{"compound": "Cr-Pd-Au compound CrPd2Au6", "space_group": "C2/m, No. 12", "method": "TM", "remark": "not the ground state", "calculated energy band gap [eV]": 0.00}
{"compound": "MgZn4Se4Te", "space_group": "Cm, No. 8", "method": "GGA-PBEsol", "calculated energy band gap [eV]": 1.17}
{"compound": "La2Co2Ge2N(010) surface", "space_group": "C2/m, No. 12", "system": "5.9 Å thick layer", "method": "HSE", "calculated energy band gap [eV]": 0.00}
{"compound": "SrSeO4(001) surface", "space_group": "Cmcm, No. 63", "system": "11.3 Å thick layer", "method": "HSE", "calculated energy band gap [eV]": 5.92}
{"compound": "CaRhN", "space_group": "P4/mmm", "method": "HSE", "calculated energy band gap [eV]": 0.00}
{"compound": "SrPtTeO6(11-20) surface", "space_group": "P312, No. 149", "system": "7.9 Å thick layer", "method": "HSE", "calculated energy band gap [eV]": 2.07}
{"compound": "Sc-Pt-Ni-Ga compound ScPtNiGa", "space_group": "P63mc, No. 186", "system": "(10-10)-oriented surface, 14.4 Å thick layer", "method": "HSE", "calculated energy band gap [eV]": 0.00}
{"compound": "ScZr4N5", "system": "(110) film, about 10 Å thick ({210} on the underlying cubic axes)", "method": "HSE", "calculated energy band gap [eV]": 0.00}
{"compound": "Al5P2AsSb2", "space_group": "R3m, No. 160", "method": "HSE", "calculated energy band gap [eV]": 0.97}
{"compound": "Ca6SnSiO2", "space_group": "Fm-3m, No. 225", "method": "r²SCAN", "calculated energy band gap [eV]": 0.17}
{"compound": "AsP5", "space_group": "Cm, No. 8", "method": "DFT-LDA", "calculated energy band gap [eV]": 0.24}
{"compound": "La-Pd-Au compound LaPd2Au", "space_group": "Pmma, No. 51", "system": "(001)-oriented surface, 6.8 Å thick layer", "method": "vdW-DF", "calculated energy band gap [eV]": 0.00}